We ran transition-state theory on rev-vdW-DF2//r²SCAN+rVV10 on the reaction Si3H8 → SiH(SiH3)2* + H* (opening one of the surface's Si-Si bonds) on Si(110), with one H on each top Si atom (1.25 nm² cell, gas at 10 Pa) (remark: this method missed its lab check on sticking probabilities; with estimated vibrations) and found that its log10 of the forward rate constant from the adsorbed state (s⁻¹) at 250 °C is -10.6.

We ran transition-state theory on rev-vdW-DF2//r²SCAN+rVV10 on the reaction MoCl5 → MoCl4* + Cl* at a full inhibitor layer of (dimethylamino)dimethyl(octyl)silane (bound by SiMe2(nOct)(NMe2) → SiC12H28N* + ½ H2; 2.6 per nm²) on Mo(110) (clean surface) (surface cell area 1.54 nm², p = 10 Pa) (remark: not checked against measurements; a product has no bond to the surface, and might desorb; each molecule is taken to wait as the bound ion; from a constrained structure, not a true saddle; the adsorbed precursor is ionized, so this holds only at about one per cell; the product can fall back, so it assumes a further step that takes 1 s; with estimated vibrations) and found that its log10 of the net rate per site in s⁻¹ at 250 °C, ignoring competing reactions is -3.4, its log10 of the net rate per site in s⁻¹ at 400 °C, ignoring competing reactions is 0.0 and its log10 of the net rate per site in s⁻¹ at 550 °C, ignoring competing reactions is -0.4.

We ran transition-state theory on r²SCAN+rVV10 on tricarbonyl(trimethylenemethane)ruthenium adsorbed on a full inhibitor layer of phenol (bound by phenol → C6H5O* + ½ H2; 5.6 per nm²), less one molecule per cell, on bare TiN(100) surface (1.78 nm² supercell) (remark: not checked against measurements; with estimated vibrations) and found that its Arrhenius activation energy for molecular desorption (250 °C) is 0.65 eV, its log10 of the attempt frequency for molecular desorption in s⁻¹ at 250 °C is 17.6, its log10[k_des,mol (s⁻¹)] at 150 °C is 9.8, its log10[k_des,mol (s⁻¹)] at 250 °C is 11.3 and its log10[k_des,mol (s⁻¹)] at 350 °C is 12.3.

We ran transition-state theory on optB88-vdW//r²SCAN+rVV10 on MoCl5 adsorbed on a full inhibitor layer of butanethiol (bound by BuSH + OH* → C4H9S* + H2O; 5.8 per nm²), less one molecule per cell, on hydroxylated hexagonal La2O3(0001), with 10.0 OH per nm² (1.20 nm² cell, gas at 10 Pa) (remark: not checked against measurements; the slab has a lower form; the surface has many forms, and lower ones may exist; with estimated vibrations) and found that its log10 θeq of the intact molecule at 400 °C, neglecting reactions is -5.8.

We ran transition-state theory on optB88-vdW//r²SCAN+rVV10 on the reaction [C6H5O]* + HfCl4 → Cl* + [C6H5O]HfCl3 at a full inhibitor layer of phenol (bound by phenol → C6H5O* + H*; 1.7 per nm²) on a-Si3N4 surface bearing 4.3 NH2 groups and 4.3 NH groups per nm² (surface cell area 1.16 nm², p = 10 Pa) (remark: not checked against measurements; its edge-sharing tetrahedra may be unusually reactive; one patch of a glass that a learned potential made; the slab has a lower form; with estimated vibrations) and found that its log10 of the net rate per site in s⁻¹ at 150 °C, ignoring competing reactions is -11.4, its log10 of the net rate per site in s⁻¹ at 250 °C, ignoring competing reactions is -6.7 and its log10 of the net rate per site in s⁻¹ at 350 °C, ignoring competing reactions is -3.5.

We ran transition-state theory on r²SCAN+rVV10 on the reaction Mo(NMe2)3* + H2 → MoH(NMe2)2* + HNMe2 on Cu2O(100) with 5.6 bridging OH per nm² (a model of copper's native oxide), carrying the product of O-H* + Mo(NMe2)4 → O-Mo(NMe2)3* + HNMe2 (1.43 nm² cell, gas at 10 Pa) (remark: not checked against measurements; a structure isn't fully relaxed) and found that its Ea for desorption of the gaseous product (Arrhenius, 250 °C) is 0.84 eV, its log₁₀ of the Arrhenius prefactor for desorption of the gaseous reaction product, in s⁻¹, at 250 °C is 17.8 and its log10 of the desorption rate constant of the gaseous product in s⁻¹ at 250 °C is 9.7.

We ran r²SCAN+rVV10 on the reaction C7H8N* + H* → toluidine at a full inhibitor layer of p-toluidine (bound by toluidine + OH* → C7H8N* + H2O; 4.2 per nm²) on non-crystalline HfO2 with 6.7 surface OH groups per square nanometer (1.19 nm² supercell) (remark: one patch of a glass that a learned potential made) and found that its dTS(H–N) of the bond formed in the reaction is 1.31 Å, its O–H separation at the saddle point for the bond that breaks is 1.18 Å, its N–Hf separation at the saddle point for the bond that breaks is 2.33 Å, its minimum possible magnitude of the transition state's imaginary frequency is 1030 cm⁻¹ and its ZPE contribution to the barrier height is -0.11 eV.

We ran transition-state theory on HSE06-D3(BJ)//r²SCAN+rVV10 on the reaction O-H* + Al(iBu)3 → O-Al(iBu)2* + isobutane (Al(iBu)3 = triisobutylaluminium) at a full inhibitor layer of (dimethylamino)trimethylsilane (bound by SiMe3(NMe2) + H* → SiC3H9* + C2H7N; 2.8 per nm²) on non-crystalline SiO2 with 4.1 surface OH groups per square nanometer (surface cell area 1.45 nm², p = 10 Pa) (remark: not checked against measurements; one patch of a glass that a learned potential made; the slab has a lower form; with estimated vibrations) and found that its Arrhenius activation energy of the reaction from the adsorbed state at 250 °C is 1.78 eV, its log10 of the forward rate constant from the adsorbed state (s⁻¹) at 250 °C is -5.5, its log10(k_rev/s⁻¹) at 250 °C is -15.5, its Ea for desorption of the gaseous product (Arrhenius, 250 °C) is 0.34 eV, its log10 of the desorption rate constant of the gaseous product in s⁻¹ at 250 °C is 12.0 and its log10 of the fraction of impinging molecules that react at 250 °C is -18.2.

We ran optB88-vdW//r²SCAN+rVV10 on the reaction [C4H9S]* + MoO2Cl2 → Cl* + [C4H9S]MoO2Cl at a full inhibitor layer of butanethiol (bound by BuSH → C4H9S* + ½ H2; 6.5 per nm²) on bare NiAl(110) surface (0.92 nm² supercell) (remark: not checked against measurements; a lower path may exist; an inhibitor lifts off the surface, over an unknown barrier; from a constrained structure, not a true saddle; includes a rearrangement of the surface; the top may be a constrained point on the way into the layer) and found that its transition-state energy referenced to the reactants at infinite separation is 0.72 eV.

When the reaction Mo(PhEt)2 → C16H19Mo* + H* (by C-H scission; Mo(PhEt)2 = bis(ethylbenzene)molybdenum) on OH-terminated wz-CoO(0001), 5.7 bridge-bonded OH per nm², a model for cobalt's native oxide (1.40 nm² supercell) is calculated with r²SCAN+rVV10 (remark: not checked against measurements), the ΔEr for forming the adsorbed products from the non-interacting reactants is 0.54 eV.

When an inhibitor layer of octylphosphonic acid (bound by OctPO3H2 → PC8H18O3* + ½ H2) on Ru(0001) (clean surface) (1.57 nm² supercell) is calculated with r²SCAN+rVV10 (remark: this method missed its lab check on layers' densities and losses), the full-layer coverage, until sites run out or further molecules gain over 2.0 eV less than the first is 5.7 molecules per nm².

When the reaction O-H* + Ru(tmm)(CO)3 → O-Ru(CO)3(tmm·H)* (Ru(tmm)(CO)3 = tricarbonyl(trimethylenemethane)ruthenium) at a full inhibitor layer of butylphosphonic acid (bound by BuPO3H2 + OH* → PC4H10O3* + H2O; 3.4 per nm²), less one molecule per cell, on OH-terminated a-MoO3 (4.1 OH/nm²) as a model for molybdenum native oxide (surface cell area 1.46 nm², p = 10 Pa) is calculated with transition-state theory on r²SCAN+rVV10 (remark: not checked against measurements; a structure isn't fully relaxed; from a constrained structure, not a true saddle; one patch of a glass that a learned potential made; the reference layer relaxed to a lower form; with estimated vibrations), the log10 of the pre-exponential factor for the reaction from the adsorbed state in s⁻¹ at 250 °C is 13.2 and the log10 of the forward rate constant from the adsorbed state (s⁻¹) at 250 °C is -0.1.

When the reaction Ru(EtCp)2 → Ru(EtCp)* + EtCp* (Ru(EtCp)2 = bis(ethylcyclopentadienyl)ruthenium) at a full inhibitor layer of aniline (bound by aniline → aniline*; 1.3 per nm²), less one molecule per cell, on Ir(111) (clean surface) (surface cell area 1.59 nm², p = 10 Pa) is calculated with transition-state theory on optB88-vdW//r²SCAN+rVV10 (remark: not checked against measurements; from a constrained structure, not a true saddle; with estimated vibrations), the log10 of the net rate per site in s⁻¹ at 150 °C, ignoring competing reactions is 4.2, the log10 of the net rate per site in s⁻¹ at 250 °C, ignoring competing reactions is 4.1 and the log10 of the net rate per site in s⁻¹ at 350 °C, ignoring competing reactions is 4.1.

We ran HSE06-D3(BJ)//r²SCAN+rVV10 on the reaction RuCp2 → Ru(C5H5)* + C5H5* (RuCp2 = bis(cyclopentadienyl)ruthenium) on bare amorphous Al2O3 (1.11 nm² cell) (remark: r2SCAN+rVV10 missed its lab check on barriers; a lower path may exist; includes a rearrangement of the surface; one patch of a glass that a learned potential made) and found that its transition-state energy relative to the adsorbed state is 2.66 eV.

We ran r²SCAN+rVV10 on the reaction MoOF4 → MoF4* + O* at a full inhibitor layer of butanethiol (bound by BuSH → C4H9S* + ½ H2; 6.1 per nm²), less one molecule per cell, on W(110) (clean surface) (1.48 nm² supercell) (remark: the reference layer relaxed to a lower form) and found that its net Bader charge of the reacting W atom at the TS is 0.51 e, its net Bader charge of the reacting Mo atom at the TS is 1.84 e and its net Bader charge of the reacting O atom at the TS is -1.16 e.

We ran r²SCAN+rVV10 on the reaction O-H* + HfCpCl3 → O-Hf(C5H5)Cl2* + HCl (HfCpCl3 = trichloro(cyclopentadienyl)hafnium) on disordered RuO2 layer on Ru(0001), with 3.8 OH per nm² (a model of ruthenium's native oxide) (1.57 nm² cell) (remark: one patch of a glass that a learned potential made; other bonds change too) and found that its dTS(H–Cl) of the bond formed in the reaction is 1.33 Å, its dTS(Hf–O) of the bond formed in the reaction is 2.14 Å, its O–H separation at the saddle point for the bond that breaks is 1.79 Å and its minimum possible magnitude of the transition state's imaginary frequency is 276 cm⁻¹.

We ran transition-state theory on r²SCAN+rVV10 on the reaction [C2H3O2]* + Hf(NMe2)4 → NMe2* + [C2H3O2]Hf(NMe2)3* (Hf(NMe2)4 = tetrakis(dimethylamido)hafnium) at a full inhibitor layer of acetic acid (bound by AcOH → C2H3O2* + ½ H2; 7.2 per nm²), less one molecule per cell, on Pt(111) (clean surface) (surface cell area 1.67 nm², p = 10 Pa) (remark: not checked against measurements; from a constrained structure, not a true saddle; with estimated vibrations) and found that its log10 of the pre-exponential factor for the reaction from the adsorbed state in s⁻¹ at 250 °C is 13.1 and its log10 of the forward rate constant from the adsorbed state (s⁻¹) at 250 °C is -18.9.

We ran transition-state theory on rev-vdW-DF2//r²SCAN+rVV10 on the reaction Mo(PhEt)2 → Mo(PhEt)* + PhEt* (Mo(PhEt)2 = bis(ethylbenzene)molybdenum) on Co(0001) (clean surface) (surface cell area 1.47 nm², p = 10 Pa) (remark: this method missed its lab check on sticking probabilities; from a constrained structure, not a true saddle; the adsorbed molecule has a nearly broken bond; with estimated vibrations) and found that its Arrhenius activation energy of the reaction from the adsorbed state at 250 °C is 0.12 eV and its log10 of the forward rate constant from the adsorbed state (s⁻¹) at 250 °C is 11.1.

When tetrakis(dimethylamido)hafnium adsorbed on a full inhibitor layer of (dimethylamino)trimethylsilane (bound by SiMe3(NMe2) + H* → SiC3H9* + C2H7N; 2.8 per nm²) on hydroxylated wurtzite ZnO(0001) (5.6 bridging OH/nm²) (1.44 nm² supercell) is calculated with r²SCAN+rVV10 (remark: not checked against measurements; the polar slab has an unscreened field), the non-dissociative adsorption energy (negative if bound) is -0.56 eV.

We ran transition-state theory on optB88-vdW//r²SCAN+rVV10 on bis(ethylcyclopentadienyl)ruthenium adsorbed on Si0.5Ge0.5(100)-2×1 surface with one hydrogen atom bonded to each end of every dimer (surface cell area 1.22 nm², p = 10 Pa) (remark: not checked against measurements; one random arrangement of the alloy) and found that its log10 θeq of the intact molecule at 250 °C, neglecting reactions is -5.8.

When H2 adsorbed on AlN(0001), with NH2 on three in four of the top Al atoms and NH3 on the rest, carrying the product of N-H* + RuCp2 → N-Ru(C5H5)* + CpH (surface cell area 1.00 nm², p = 10 Pa) is calculated with transition-state theory on r²SCAN+rVV10 (remark: not checked against measurements; the polar slab has an unscreened field; the reference surface relaxed to a lower form), the log10 θeq of the intact molecule at 250 °C, neglecting reactions is -7.5.

When the reaction Ta(NMe2)5 → Ta(NMe2)4* + NMe2* (Ta(NMe2)5 = pentakis(dimethylamido)tantalum) at a full inhibitor layer of acetic acid (bound by AcOH → C2H3O2* + ½ H2; 5.2 per nm²) on distorted bare cubic TaN(100) surface (surface cell area 1.54 nm², p = 10 Pa) is calculated with transition-state theory on r²SCAN+rVV10 (remark: not checked against measurements; from a constrained structure, not a true saddle; its electronic state is in doubt; the final products' energy is unknown; the ideal slab's distortion is peculiar to this cell; with estimated vibrations), the log10 of the net rate per site in s⁻¹ at 150 °C, ignoring competing reactions is -50.5, the log10 of the net rate per site in s⁻¹ at 250 °C, ignoring competing reactions is -41.9 and the log10 of the net rate per site in s⁻¹ at 350 °C, ignoring competing reactions is -36.1.

When MoCl5 adsorbed on a full inhibitor layer of (dimethylamino)trimethylsilane (bound by SiMe3(NMe2) → SiC5H14N* + ½ H2; 1.9 per nm²) on bare Cu(110) (1.08 nm² cell) is calculated with transition-state theory on r²SCAN+rVV10 (remark: not checked against measurements; the inhibitors move aside, over an unknown barrier; with estimated vibrations), the Arrhenius activation energy for molecular desorption (400 °C) is 3.81 eV, the log10 of the attempt frequency for molecular desorption in s⁻¹ at 400 °C is 18.3, the log10[k_des,mol (s⁻¹)] at 250 °C is -18.5, the log10[k_des,mol (s⁻¹)] at 400 °C is -10.2 and the log10[k_des,mol (s⁻¹)] at 550 °C is -5.1.